Simulation summary

We ran LDA on WMo3S4Se2Te2 (P3m1) and found that its calculated gap between filled and empty levels is 0.000 eV.
When the (11-20) surface of ZrAuGa (P-6m2) (t_film = 6.5 Å) is calculated with r2SCAN+SOC, the surface energy is 1.80 J/m².
When F substituting for O (1-fold site) in VMoO5 (P4/n) (10% F) is calculated with rVV10, the density of states within about 0.4 eV of the Fermi level is 0.277 states/eV per atom, the spin polarisation near the Fermi level is 83.26 %, the net spin moment of the cell is 2.998 μB and the largest spin moment on one atom is 1.483 μB.
When Fe9Al8In4 (P1) is calculated with PBEsol, the formation energy is -0.15 eV per atom.
We ran r2SCAN+D3(BJ) on a freestanding sheet of VPt4S3Se7 (Cm) (1 monolayer) (remark: doubtful) and found that its ionization potential is 5.42 eV.
We ran r2SCAN on the (010) surface of Sc6NiGa5 (Cmmm) (t_film = 6.9 Å) and found that its surface energy is 1.26 J/m².
We ran PBEsol+D3(BJ) on copper germanium selenide (P31m) and found that its density of states within about 0.4 eV of the Fermi level is 0.461 states/eV per atom.
We ran HSE06 on the (010) surface of RbNa2AuO2 (Pnnm) (t_film = 10.1 Å) and found that its calculated smallest direct gap is 2.490 eV.
We ran HSE06 on the (11-20) surface of Ge3Si2C (P3m1) (t_film = 7.4 Å) (remark: doubtful: it includes the strain energy of another functional's geometry) and found that its surface energy is 1.00 J/m².
When the (100) surface of KAg2VO4 (I-42m) (t_film = 5.8 Å) is calculated with HSE06, the ionization potential is 5.86 eV.
We ran r2SCAN on a vanadium atom occupying a Ni lattice site in nickel oxide (R-3m) (on 1 of 26 sublattice sites) and found that its net spin moment of the cell is 1 μB and its largest spin moment on one atom is 2.281 μB.
We ran PBEsol on a neutral O self-interstitial (O_i) in LaAg2O4 (I41/a) (28-atom cell, chemical potentials of the pure elements) and found that its formation energy is 3.30 eV.